| Compound | Space group | Case | Functional | Result | experiment |
|---|---|---|---|---|---|
| hexagonal SrHfCu10 | P6/mmm | (10-10) biaxial strain, ε = +0.75% | GGA-PBEsol | E_strained − E_unstrained 0.578 meV per atom | - |
| hexagonal CoNi4Cu5 | P-6m2 | - | EAM (force field) | elastic stiffness coefficient c44 47.59 GPa; VRH Poisson's ratio 0.285; polycrystalline longitudinal sound velocity 4.942 km/s; polycrystalline transverse sound velocity 2.708 km/s; Debye temperature ΘD from the average sound velocity 398.1 K | - |
| monoclinic ordered Sn0.5Si0.5O2 | Cc | - | PBE+D3(BJ) | average electron effective mass 0.75 mₑ | - |
| rhombohedral B6P | R-3m | - | r²SCAN | theoretical VBM–CBM gap 2.67 eV | band gap = 3.4 eV (rhombohedral, 298 K, indirect) |
| orthorhombic BaSnTi2O7 | Imma | - | GGA-PBEsol | theoretical direct gap Eg,dir 1.119 eV | - |
| tetragonal ScVMnCo | P4mm | - | GGA-PBEsol | theoretical VBM–CBM gap 0.00 eV | - |
| Ta2NbCN2 | Pm | -1.5% biaxial strain in the (100) plane | PET-OMat-S (machine-learned potential) | E_strained − E_unstrained 8.914 meV per atom; mean in-plane stress (negative in compression) -8.444 GPa | - |
| ScTaInC | P3m1 | P3m1 order with 17% unlike pairs | GGA-PBEsol | ΔHf -0.57 eV per atom | - |